Compound & Symmetry & System & Functional & Remark & Formation enthalpy [eV] \\
\hline
TiSSe & P3m1, No. 156 & neutral V$_{Se}$, 27-atom cell, chemical potentials of the pure elements & MACE-MPA-0 (machine-learned potential) & doubtful: it includes the strain energy of another functional's geometry & 1.26 \\
Zn$_{6}$S$_{2}$Se$_{3}$Te & P3m1, No. 156 & neutral S$_{Se}$ (site 1 of 3), 36-atom cell, chemical potentials of the pure elements & SevenNet-l3i5 (machine-learned potential) & - & -0.15 \\
BaRu2P2 & I4/mmm & neutral Ru vacancy, 25-atom cell, from the pure elements & PBE & doubtful: it includes the strain energy of another functional's geometry & 1.86 \\
AlN & - & neutral V$_{N}$, 36-atom simulation cell, Al-rich chemical potentials & r²SCAN+D3(BJ) & doubtful: it includes the strain energy of another functional's geometry & 3.57 \\
MoTe$_{2}$ & - & neutral V$_{Te}$ in a sheet, 36-atom simulation cell, Te-rich chemical potentials & PBEsol & doubtful: it includes the strain energy of another functional's geometry & 2.78 \\
TiNbRu2 & P4/mmm & neutral Ti vacancy, 32-atom cell, from the pure elements & PBEsol & - & 2.10 \\
PdSeS & P21/c & neutral Pd vacancy (site 2 of 2), 24-atom cell, from the pure elements & r²SCAN+rVV10 & doubtful: it includes the strain energy of another functional's geometry & 1.55 \\
LiSb & P4/mmm & neutral Sb-on-Li antisite, 32-atom cell, Li-rich & rSCAN & doubtful: it includes the strain energy of another functional's geometry & 3.11 \\
GeSi3C3Sn & Cm & neutral Ge vacancy, 32-atom cell, from the pure elements & revTPSS & doubtful: it includes the strain energy of another functional's geometry & 1.41 \\
TaSiC$_{2}$ & P3m1, No. 156 & neutral C$_{i}$, 36-atom cell, chemical potentials of the pure elements & RPBE & doubtful: it includes the strain energy of another functional's geometry & 2.14 \\
L12 AuCu3 & Pm-3m & neutral Au-on-Cu antisite, 32-atom cell, Cu-rich & MACE-MPA-0 (machine-learned potential) & - & 0.29 \\
Ge4Si & Imma & neutral Si vacancy, 30-atom cell, Si-rich & SevenNet-0 (machine-learned potential) & - & 1.83 \\
CdO & F-43m & neutral Cd vacancy, 32-atom cell, O-rich & PBE & doubtful & 2.86 \\
ZrTiN2 & R-3m & neutral Ti vacancy, 28-atom cell, from the pure elements & PET-OMat-S (machine-learned potential) & - & 3.06 \\
ordered AlP$_{0.5}$Sb$_{0.5}$ & P-4m2, No. 115 & neutral V$_{Al}$, 32-atom cell, chemical potentials of the pure elements & SevenNet-l3i5 (machine-learned potential) & - & 1.86 \\
D022 VAl$_{3}$ & - & neutral N$_{i}$, 36-atom simulation cell, V-rich chemical potentials & LDA & doubtful: it includes the strain energy of another functional's geometry & -1.06 \\
W4S3Te5 & P3m1 & neutral Te vacancy (site 3 of 5), 48-atom cell, from the pure elements & MACE-MPA-0 (machine-learned potential) & doubtful: it includes the strain energy of another functional's geometry & 1.61 \\
3C-SiC & F-43m & neutral Li interstitial, 32-atom cell, Si-rich & PBEsol & doubtful & 1.89 \\
MoVS$_{2}$Se$_{2}$ & P3m1, No. 156 & neutral Vac$_{Se}$ (next to 3 Mo), 24-atom cell, chemical potentials of the pure elements & r2SCAN & doubtful: it includes the strain energy of another functional's geometry & 2.49 \\
SrHfO$_{3}$ & Pnma, No. 62 & neutral V$_{O}$ (site 1 of 2), 40-atom cell, chemical potentials of the pure elements & r2SCAN & - & 7.15 \\
HfTi$_{2}$N$_{3}$ & P-3m1, No. 164 & neutral B$_{i}$, 24-atom cell, chemical potentials of the pure elements & PET-OMAD-S (machine-learned potential) & - & 4.93 \\
TiNb2TaSi4 & Pmm2 & neutral Si-on-Ti antisite, 32-atom cell, from the pure elements & PBEsol & - & 1.87 \\
antiferrodistortive SrTiO$_{3}$ & - & neutral V$_{O}$ (6-fold site), 40-atom cell, chemical potentials of the pure elements & PBEsol & - & 5.33 \\
ordered Al$_{2}$Ge$_{0.5}$Si$_{0.5}$S$_{5}$ & Pmn2$_{1}$, No. 31 & neutral V$_{S}$ (site 5 of 8), 32-atom cell, chemical potentials of the pure elements & PBE+D3 & doubtful: it includes the strain energy of another functional's geometry & 3.13 \\